Computed values

1. the aqueous conversion of [Hf(C6H4O2)2(H2O)3] (pentagonal bipyramidal, singlet, ligand bound by 4 phenolic O) to [Hf(C6H4O2)2(H2O)4] (square antiprismatic, singlet, ligand bound by 4 phenolic O), balanced by liquid water; ligand, in any protonation state: catecholate: ωB97M-V/SMD//B3LYP-D4 with 12 explicit outer waters and a learned potential's vibrations (remark: not checked against measurements; unsure by about 10 kJ/mol) standard Gibbs energy change (ΔG°, 25 °C) 17.0 kJ/mol
2. a-InGaZnO (In:Ga:Zn = 3:2:1), O atom (bonded to 3 In and 1 Ga; 2.72 Å from the defect) at interstitial H (charge -1; as a hydroxyl; nearest metals Ga at 2.3 Å, Ga at 2.5 Å, In at 2.6 Å, In at 3.1 Å and In at 3.2 Å): r²SCAN (remark: such values missed their lab check; a learned potential made the glass; metals trap two of the electrons, and in HSE06 such forms are almost never as stable as charge +1; includes a lasting rearrangement of the glass) nuclear quadrupole coupling constant C_Q of ¹⁷O 2.56 MHz, electric field gradient asymmetry parameter 0.15
3. amorphous indium zinc oxide with an atomic In:Zn ratio of 2:1, O atom (bonded to 2 In and 2 Zn; 3.70 Å from the defect) at an O vacancy (charge +2; the missing O was bonded to 3 In; nearest metals In at 1.9 Å, In at 2.2 Å, In at 2.5 Å, In at 3.0 Å and In at 3.2 Å): HSE06 on r2SCAN geometries (remark: such values missed their lab check; a learned potential made the glass) nuclear quadrupole coupling constant C_Q of ¹⁷O -3.03 MHz
4. non-crystalline In₂O₃, O atom (bonded to 4 In; 3.80 Å from the defect) at interstitial H (charge -1; as H on metal; nearest metals In at 1.9 Å, In at 2.1 Å, In at 2.9 Å, In at 3.3 Å and In at 3.4 Å): LAK on r2SCAN geometries (remark: such values missed their lab check; a learned potential made the glass; usually not the lowest form at this charge) nuclear quadrupole coupling constant C_Q of ¹⁷O 2.12 MHz
5. the gas-phase abstraction Ir(acac)3 + OH → Ir(CH3C(O)CHC(CH2)O)(acac)2 + H2O, acac: acetylacetonate: PW6B95-D3(BJ)//ωB97X-D3(BJ) (remark: the same calculation in ωB97M-V missed its lab check on transition metals' reaction enthalpies) ΔH_rxn at 298 K -100.4 kJ/mol
6. (CH₃)₂NNH₂* dissociation to CH₃N(CH₂)NH₂* + H* on Cl/Ir(111) with 7.8 Cl atoms/nm², 1.03 nm² cell: RPBE//rev-vdW-DF2 (remark: the search may have missed a lower arrangement of the layer) transition-state destabilization relative to the clean surface, both energies referenced to the gas (positive = less stable) 1.36 eV
7. α-cristobalite SiO₂ (101) with silanol number αOH = 4.9 nm⁻² (single silanols), Sb atom (in C2H6NSb; bonded to N, and to O of the surface) of the adsorbed product of the step O-Sb(NMe2)2* + H → O-Sb(NMe2)* + HNMe2 (earlier: Sb(NMe2)3 binds at O-H and loses NMe2 as HNMe2), coverage 0.61 per nm²: r2SCAN on r2SCAN+rVV10 geometries (remark: the product may have lower forms; less sure, as electrons probably drifted into a level that the hole pulls down) Bader charge of Sb with the core hole (hole charge included) 1.51 e, μ_spin(Sb) with the core hole 0.30 Bohr magnetons, Bader electrons gained by the adsorbate upon core-hole creation (overestimates the charge transfer) 0.22
8. Ni(tmeda)Cl2 adsorbed on Ni/Si-terminated NiSi(111) precovered with 7.8 Ni per nm², 1.54 nm² cell, tmeda: tetramethylethylenediamine: rev-vdW-DF2 (remark: an adsorbed state may be short-lived; it may split as it lands) minimum adsorbate–surface Ni–Si distance 2.31 Å, nearest-neighbor distance from adsorbate Ni to surface Ni 2.71 Å, minimum adsorbate–surface Cl–Ni distance 2.23 Å, r_max(Ni–N), adsorbate-internal bonds 2.27 Å, r_max(C–N), adsorbate-internal bonds 1.49 Å, C–C bond distance in the adsorbate 1.51 Å
9. six-coordinate site of α-AlF₃(011̄2), reaction Al(NH2)2* + F* → Al vacancy + AlF(NH2)2(g) at a top Al atom (originally bonded to 6 F), 1.92 nm² cell: rev-vdW-DF2//r2SCAN+rVV10 (remark: not checked against measurements) desorption energy (E_des) of the etch product 5.72 eV
10. a-InGaZnO (In:Ga:Zn = 1:3:6), O atom (bonded to 2 Ga and 1 Zn; 2.98 Å from the defect) at an O vacancy holding one H (charge -1; as H on metal; the missing O was bonded to 1 Ga and 3 Zn; nearest metals Zn at 1.5 Å, Ga at 1.7 Å, Zn at 2.0 Å, Zn at 2.3 Å and Ga at 3.5 Å): HSE06 on r2SCAN geometries (remark: such values missed their lab check; a learned potential made the glass; metals trap two of the electrons, and in HSE06 such forms are almost never as stable as charge +1; the sign means little, as η is near 1) nuclear quadrupole coupling constant C_Q of ¹⁷O 4.78 MHz
11. wurtzite GaN (P63mc), Ca on Ga's site next to Si on Ga's site, charge 0, C1 symmetry, local vibrational mode: the 6th highest of 9, mostly of atoms other than the defect's Si, in a phonon gap: r²SCAN squared amplitude of the normalised mass-weighted eigenvector on one N atom at a distance of 1.79 Å from the defect Si 0.23, squared amplitude of the normalised mass-weighted eigenvector on one N atom at a distance of 1.72 Å from the defect Si 0.21, kinetic energy fraction of the mode localized on a N atom near the defect 0.20, squared amplitude of the normalised mass-weighted eigenvector on one N atom at a distance of 1.78 Å from the defect Si 0.11, kinetic energy fraction of the mode localized on a Ca atom near the defect 0.03, squared amplitude of the normalised mass-weighted eigenvector on one N atom at a distance of 1.80 Å from the defect Si 0.02
12. a single Sb adatom at a B step (with a triangular microfacet) of Pd(111): transition-state theory on RPBE with PBEsol's prefactor (remark: the same calculation in r2SCAN+rVV10 missed its lab check on barriers; the slab's magnetism may be an artefact) hop-over (roll-over) step-descent rate per path at 25 °C 0.61 s⁻¹, hop-over (roll-over) step-descent rate per path at 100 °C 200 s⁻¹, hop-over (roll-over) step-descent rate per path at 250 °C 150000 s⁻¹, hop-over (roll-over) step-descent rate per path at 400 °C 5.9e+06 s⁻¹
13. amorphous In-Ga-Zn oxide (In:Ga:Zn = 3:1:2), Zn atom (bonded to 4 O; 3.38 Å from the defect) at an O vacancy holding two H (charge 0; as two H on metals; the missing O was bonded to 1 In and 2 Zn; nearest metals Zn at 2.0 Å, In at 2.0 Å, Zn at 2.3 Å, In at 3.2 Å and Ga at 3.5 Å): LAK on r2SCAN geometries (remark: such values missed their lab check; a learned potential made the glass) C_Q(⁶⁷Zn) -30.6 MHz
14. Ti-substituted Pca2₁ HfO₂, 6.25% of cation sites, (001) film at 0% biaxial strain, one quasi-random Hf30Ti2O64 cell, uniform polarization reversal with oxygen crossing the cation planes, through Pbcm: LDA (remark: not checked against measurements) barrier height for polarization switching 151.7 meV per formula unit, energy difference between the reversed and initial states at fixed dopant positions 0.1 meV per formula unit, Psp (half the switching charge along c) 67.5 μC cm⁻²
15. β-silicon nitride (P6₃/m), S incorporated on the N sublattice, 2c (on the threefold axis) N site, charge -1, no free-carrier scattering, 1e20 defects/cm³: PBEsol (partly with r2SCAN force constants) + T-matrix and Boltzmann transport (remark: the same calculation in r2SCAN missed its lab check on dopants that give free carriers; the defect's scattering is probably a little low; this method makes the pure crystal's conductivity far too high) average rate of phonon scattering by defects at 2 THz from bond-stiffness changes alone 0.77 ns⁻¹, average rate of phonon scattering by defects at 3 THz from bond-stiffness changes alone 8.3 ns⁻¹, average rate of phonon scattering by defects at 4 THz from bond-stiffness changes alone 10 ns⁻¹, average rate of phonon scattering by defects at 6 THz from bond-stiffness changes alone 140 ns⁻¹, average rate of phonon scattering by defects at 8 THz from bond-stiffness changes alone 140 ns⁻¹, average rate of phonon scattering by defects at 12 THz from bond-stiffness changes alone 130 ns⁻¹
16. zirconium nitride (ZrN) (Fm3̄m), in shear on (110) along [1-10], other stresses relaxed: RPBE (remark: past the first instability in r2SCAN) Cauchy shear stress at 14% shear strain 21.8 GPa, Cauchy shear stress at 17.5% shear strain 22.4 GPa, Cauchy shear stress at 21% shear strain 22.1 GPa, Cauchy shear stress at 24.5% shear strain 20.8 GPa
17. hydroxylated hexagonal La2O3(0001), with 10.0 OH per nm², etch step *La + *OH + HF(g) → *La-F + H2O(g) (HF turning OH into H2O), 1.20 nm² cell: r2SCAN+rVV10 (remark: the surface has many forms, and lower ones may exist; the surface is metastable, as it has a lower form) product La-F bond length (new bond) 2.44 Å
18. antiferrodistortive STO, complex of a vacancy on the Ti sublattice and F incorporated on the O sublattice, charge -3, on the O site with 2 Ti at 1.96 Å and 4 Sr at 2.67 to 2.85 Å, atom: F with 1 Ti at 2.03 Å and 4 Sr at 2.54 to 2.79 Å, part of the defect: r2SCAN ΔSCF (remark: such values missed their lab check, which had only other elements) F 1s BE shift referenced to the fluorine-on-oxygen defect with charge +1 -0.90 eV, initial-state contribution to the F 1s core-level shift relative to substitutional F on the O site in charge state +1 -0.90 eV, final-state contribution to the F 1s core-level shift relative to F on the O site in charge state +1 0.00 eV
19. bcc Mo Σ19 (116)[11̄0] symmetric tilt grain boundary containing Bi, one solute atom per 0.61 nm²: r²SCAN (remark: only its sign was checked against measurements) Δ(2γ_int) per solute atom in the Rice-Wang model, solute in the as-cleaved position (negative = embrittling) -1.81 eV, change in the Griffith work of interfacial separation due to the solute (solute left at the site where cleavage finds it) -0.47 J/m^2
20. the reaction Ta(N(CH3)2)2* → Ta(N(CH3)2)* + N(CH3)2* on Al-terminated Al3Ta(110) precovered with 17.2 Al per nm², 1.4 nm² cell: RPBE//rev-vdW-DF2 (remark: a lower path, on which other bonds change too, may exist; the clean surface was searched harder than the layer) transition-state destabilization relative to the clean surface, both energies referenced to the gas (positive = less stable) 0.06 eV
21. gaseous Mg(OiPr)2, name: diisopropoxomagnesium: binary-encounter-Bethe (BEB) theory on Hartree-Fock orbitals with an ωB97M-V threshold (remark: not checked against measurements) 70 eV total electron ionisation (EI) cross-section 21.8 Å², 100 eV total electron ionisation (EI) cross-section 21.4 Å², 200 eV total electron ionisation (EI) cross-section 17.2 Å², 500 eV total electron ionisation (EI) cross-section 10.2 Å², 1000 eV total electron ionisation (EI) cross-section 6.19 Å²
22. a-InGaZnO (In:Ga:Zn = 1:1:2), Ga atom (with a share of the trapped electrons; neighbours O at 1.84, 1.90 and 2.03 Å; nearest metal Zn at 2.56 Å; 1.59 Å from the defect) at an O vacancy (charge 0; the missing O was bonded to 2 In, 1 Ga and 1 Zn; nearest metals Ga at 1.6 Å, In at 1.9 Å, Zn at 2.3 Å, In at 2.7 Å and Ga at 3.0 Å): LAK on r2SCAN geometries (remark: such values missed their lab check; a learned potential made the glass; includes a lasting rearrangement of the glass) ⁷¹Ga NMR quadrupolar coupling parameter C_Q 23.4 MHz, electric field gradient asymmetry parameter 0.65
23. gas-phase dissociative electron attachment e⁻ + Pt(MeCp)HMe2 → Pt(MeCp)Me2 + H⁻: ωB97M-V//ωB97X-D3(BJ) (remark: not checked against measurements) thermodynamic energy threshold E_thr at 0 K 2.09 eV
24. a-InGaZnO (In:Ga:Zn = 2:1:3), In atom (bonded to 5 O; to 6 O without the defect; 2.44 Å from the defect) at an O vacancy holding one H (charge +1; as H on metal; the missing O was bonded to 4 In; nearest metals In at 2.1 Å, In at 2.2 Å, In at 2.4 Å, In at 2.7 Å and Zn at 3.0 Å): HSE06 on r2SCAN geometries (remark: such values missed their lab check, which had only other elements; a learned potential made the glass) nuclear quadrupole interaction constant C_Q(¹¹⁵In) 350 MHz
25. zirconium (Zr) (P6₃/mmc), scandium impurity atoms dissolved: PBEsol on r2SCAN geometries (remark: the same calculation in r2SCAN missed its lab check on differences between solutes) equilibrium activation energy for diffusion by the vacancy mechanism, relative to its most stable site 2.78 eV
26. fluorinated monoclinic HfO2(001), with 7.6 bridging F per nm², C atom (bonded to 3 H and N; one of 2 alike) of intact adsorbed HNMe2, coverage 0.95 per nm²: HSE06 ΔSCF on r2SCAN+rVV10 geometries (remark: not checked against measurements; one of several forms of this termination; the surface is metastable, as it has a lower form) ΔEB(C 1s) vs. C bonded to 3 H and N in gas-phase HNMe2 0.10 eV
27. magnesium oxide (MgO) (Fm3̄m), complex of N incorporated on the O sublattice and B incorporated on the Mg sublattice, charge -1, spin 1/2, about Cs symmetry, nucleus: O with 1 B at 1.50 Å and 5 Mg at 2.10 to 2.35 Å, 1.5 Å from the atom with the most spin: PBEsol on HSE06 geometries (remark: this charge is never the stable one) isotropic hyperfine parameter a for ¹⁷O -106 MHz, anisotropic part b of the ¹⁷O hyperfine interaction (A∥ = a_iso + 2b) -6.16 MHz, CQ(¹⁷O) -3.85 MHz, Voronoi atomic spin population ρ 0.051 electrons
28. monoclinic gallium(III) oxide, complex of a vacancy on the O sublattice and S incorporated on the O sublattice, on the O site with 3 Ga neighbours at a mean 1.91 Å and the O site with 3 Ga neighbours at a mean 1.91 Å, net spin 0 μB at charge +2 and 1 μB at charge +1, in a metastable form at charge +2: HSE06 + one-dimensional multiphonon theory (remark: one charge is never the lowest (negative U); one vibration describes it poorly; from an extrapolated curve; near or past the s-wave limit, so it only shows fast capture; such values missed their lab check badly, and real capture can be far faster) σn (direct multiphonon, 300 K, q = +2) 1.7e-13 cm², σn (direct multiphonon, 450 K, q = +2) 2.8e-13 cm², nonradiative electron capture coefficient at 300 K, direct multiphonon emission, for a center initially in charge state +2 3.7e-06 cm³/s, thermal activation energy of σn near 300 K, electron capture at q = +2 0.04 eV
29. substitutional Cl on the O site in amorphous In-Ga-O (In:Ga = 1:5), mean over sites: HSE (remark: a learned potential made the glass; not checked against measurements; the sites that gave a value needn't be typical) reaction energy for filling the oxygen vacancy with ½Cl₂ (charge state +2 → +1, Fermi level at the CBM, negative if favorable) -2.17 eV
30. H-covered Ge(001)-2×1, reaction GeH4(g) + H* → GeH3* + H2(g) (exchange with a surface group; the molecule's Ge atom gives one of its own H atoms to the leaving group, and takes the surface's) at a surface Sn atom next to Ge, 2.56 nm² cell: r2SCAN+rVV10 (remark: not checked against measurements) activation energy with respect to the adsorbed reactant 2.07 eV, transition state energy with respect to the isolated reactants 1.87 eV, overall activation energy, largest rise from any state to a later one, with desorption included 2.07 eV
31. 2H-tungsten diselenide (P6₃/mmc), Mo interstitial: HSE (remark: a lower state may be missing; less sure for a partly filled d or f shell; this method missed its lab check) trap level Et − Ev (+2/+1) 0.47 eV, trap depth Ec − Et (+2/+1) 1.04 eV, trap level Et − Ev (+1/0) 1.24 eV, trap depth Ec − Et (+1/0) 0.27 eV
32. wurtzite aluminum nitride (P6₃mc), Pt incorporated on the Al sublattice, charge -1, spin 1, about Cs symmetry: PBEsol on HSE06 geometries total spin-up minus spin-down population of the Al atoms 0.14 electrons, total spin-up minus spin-down population of the N atoms 0.86 electrons, total spin-up minus spin-down population of the Pt atoms 1.00 electrons